{"formula": "Ca₃ZnO₄", "sg": "#6", "xc": "mBEEF", "remark": "doubtful", "directional harmonic mean hole mass ⟨1/m_h*⟩⁻¹ [m₀]": 1.760}
{"formula": "Ba₁₀CaLa", "sg": "#139", "case": "under biaxial strain of +2% in the (100) plane", "xc": "HSE06", "mean density of states in a window of roughly ±0.4 eV centred on E_F [states/eV per atom]": 1.301, "strain energy per atom [meV per atom]": 2.731, "mean in-plane normal stress in the tension-positive convention [GPa]": 0.336}
{"formula": "In₄NP₂As", "sg": "#156", "case": "in the unit cell of In₄NP₂Sb", "xc": "HSE06", "minimum optical phonon frequency ω_min at the Γ point (imaginary modes negative) [cm-1]": 43.25}
{"formula": "LaAuGa₂", "sg": "#166", "case": "under biaxial strain of +3% in the (0001) plane", "xc": "PET-MAD-S 1.6 (machine-learned potential)", "remark": "without LO-TO splitting", "ω_max(Γ) [cm-1]": 149}
{"formula": "SnGe₂N₄", "sg": "#74", "case": "under biaxial strain of +1% in the (010) plane", "xc": "r2SCAN+D3(BJ)-ATM", "calculated band gap [eV]": 1.14}
{"formula": "AgLi₂LaP₂", "sg": "#164", "case": "under uniaxial strain of +3% in the [0001] direction, other dimensions fixed", "xc": "evGW0@r2SCAN", "calculated band gap [eV]": 0.66}
{"formula": "TiAuZnSi", "sg": "#47", "xc": "PBEsol", "bulk modulus K [GPa]": 145}
{"formula": "La3Hg2", "sg": "I4/mmm", "xc": "PBEsol", "volume per atom [Å3/atom]": 28.8}